| Formula | Case | Method | Remark | Shortest relaxed H–Zr distance from the added H [angstrom] | Shortest relaxed H–O distance from the added H [angstrom] | Shortest relaxed H–Hf distance from the added H [angstrom] |
|---|---|---|---|---|---|---|
| a shorted capacitor of polar (Pca21) Hf0.5Zr0.5O2 (001) between Ti-ended TiN(111) electrodes | 8 cation planes thick, ordered alloy, rock-salt TiN strained to fit the film, abrupt single-domain model, polarization counted from cubic fluorite, polarized from bottom to top, with one added H atom between cation planes 1 and 2 from the bottom, one per 79 Å², neutral cell | r2SCAN+rVV10 | not checked against measurements; the defect may be spread over several sites; the film became distorted at an interface | 1.94 | 2.20 | 2.63 |